Computed values

Crystal; Symmetry; System; Theory; Remark; Result
Ni₂InBi; No. 187; neutral vacant Bi site (Va_{Bi}) (site 1 of 2), 36-atom cell, from the pure elements; r2SCAN meta-GGA; -; formation energy E_f 2.00 eV
Ti2ZnN; Cmcm; (001) surface, 6.2 Å film; DFT-LDA; -; density of states within about 0.2 eV of the Fermi energy 0.725 states/eV per atom
ordered Rb₀.₅Na₀.₅HgBr₃ (112̄0); No. 148; 7.1 Å film; PBEsol+D3; doubtful: the cells may differ in a second way, such as a distortion that only some of them made, so their differences needn't come from the stated change; E_vac − E_CBM 4.05 eV
Ca₃Ta₃WN₇Cl; No. 160; far pair; optB86b-vdW; -; density of states within about 0.4 eV of the Fermi energy 0.296 states/eV per atom
ZrNiCuAl (110); No. 216; 6.5 Å film; HSE12s; -; density of states within about 0.2 eV of the Fermi energy 0.496 states/eV per atom
Tl4CdHgSe4; P2/m; -; DFT (PBEsol); -; formation energy -0.24 eV per atom
fcc Fe; No. 225; substitutional Au dopant (Au_{Fe}), 1 in 27; PBEsol+DMFT; -; "largest long-lived d-shell local moment in the paramagnetic state 1.769 μ_B; max. d-shell μ_inst 2.401 μ_B"
ordered MgSn₀.₅Si₀.₅As₂ (100); No. 82; 12.0 Å film; HSE06 hybrid DFT; -; VBM depth below vacuum 5.16 eV
LiScZrCoCu₂Al₃; No. 6; -; HISS+SOC; doubtful: the cell and its end members may not have kept one structure; E_mix (ref. Sc₂ZrCoCu₂Al₃ and Li₂ZrCoCu₂Al₃, both Amm2) 44.07 meV atom⁻¹
Au₂Cu; -; slab model of the (001) surface, about 11 Å thick, with Pd for the outermost Au; DFT-LDA; -; density of states within about 0.2 eV of the Fermi energy 0.511 states/eV per atom
SrZn₂GeSi (100); No. 107; 8.7 Å film; r2SCAN meta-GGA; -; γ_surf 0.87 J/m²
beta-W-type Nb₃In; -; Ti at the In position (Ti_{In}), 1 in 8; PET-OMat-S (machine-learned potential); -; substitution energy E_sub -0.44 eV
full-Heusler MnCo₂Sn; -; Bi at the Sn position (Bi_{Sn}), 1 in 8; BEEF-vdW; doubtful; total spin magnetic moment of the cell 41.18 μ_B
L12 TaIr₃; No. 221; Sc at the Ta position (Sc_{Ta}), 1 in 8; DFT (PBEsol); doubtful; substitution energy E_sub -0.18 eV
LaBiO₄; -; slab model of the (001) surface, about 10 Å thick (on the ordered crystal's own axes), with S for the outermost O; HISS; -; calculated Eg (direct) 1.710 eV
CsCaHClF; Pmmm; -; r2SCAN meta-GGA; -; calculated band gap 3.89 eV
AgCrTiS₄; No. 10; Ni at the Cr position (Ni_{Cr}), 1 in 4; r2SCAN meta-GGA; -; "a 5.961 Å; unit cell dimension b 3.478 Å; c 12.65 Å; mean distance between the dopant and its 6 nearest neighbours 2.390 Å; relative change in mean atomic volume -1.049 %"
RbICl; No. 2; Na at the Rb position (Na_{Rb}), 1 in 10; DFT (PBEsol); -; substitution energy E_sub 0.60 eV
BaHfAu₂Ga₂ (112̄0); No. 187; 8.9 Å film; HISS+SOC; -; density of states within about 0.2 eV of the Fermi energy 0.486 states/eV per atom
Sc4BiTe2Se; P2/m; -; r²SCAN+SOC; -; density of states within about 0.4 eV of the Fermi energy 0.578 states/eV per atom
Ba₂Pt₆BGe; No. 166; S at the B position (S_{B}), 1 in 4; DFT (PBEsol); -; density of states within about 0.4 eV of the Fermi energy 0.373 states/eV per atom
Nb₂Rh (100); No. 140; 9.3 Å film; DFT (PBEsol); -; density of states within about 0.2 eV of the Fermi energy 1.123 states/eV per atom
AgIn₅; No. 123; Cd at the In position (Cd_{In}) (site 3 of 3), 1 in 20; r2SCAN meta-GGA; -; substitution energy E_sub 0.01 eV
Zr3S2Se4; -; Bi substituting for Se (site 1 of 2) in a sheet, 1 in 12; r2SCAN meta-GGA; -; "calculated max. energy gap near EF 0.266 eV; calculated electronic gap between occupied and empty levels 0.000 eV"